compound	space group	system	theory	remark	result
Heusler Co$_{2}$FeGe	-	neutral point defect V$_{\mathrm{Co}}$, Co-rich	DFT-r2SCAN	-	defect formation energy without geometry optimisation 1.01 eV; total magnetic moment change ΔM -3 Bohr magnetons
monoclinic SnTa$_{2}$O$_{6}$	C2/c, #15	point defect V$_{\mathrm{O}}$, site 8f at 0.07 0.08 0.59	DFT-HSE06	further charges may be stable	(2+/1+) defect level above the top of the valence band 1.88 eV; (2+/1+) defect level below the bottom of the conduction band 1.15 eV; (1+/0) defect level above the top of the valence band 1.90 eV; (1+/0) defect level below the bottom of the conduction band 1.13 eV